Computed values

formula & theory & result \\
\hline
Mo Σ3(112) GB with interstitial S at site 2 and substitutional S at the loose site in a 3× supercell & r2SCAN & segregation energy per defect -0.953 eV; boundary energy -0.157 J/m²; excess volume 0.763 Å; specific resistance 1.054 fΩ m² \\
C-doped Cu Σ9(114) grain boundary (interstitial positions 1 and 2 both occupied) & r2SCAN & segregation energy per defect -0.15 eV; boundary energy 0.555 J/m²; excess volume 0.572 Å \\
Σ5(310) Cu GB with S_i at site 3 & PET-MAD (a learned potential) & segregation energy per defect -0.839 eV; excess volume 0.928 Å \\
Ru (101̄1) GB + C interstitial (site #1) & PET-MAD (a learned potential, grain ang: 20, relaxed ang: 14) & segregation energy per defect -0.457 eV; boundary energy -0.158 J/m²; excess volume 0.438 Å \\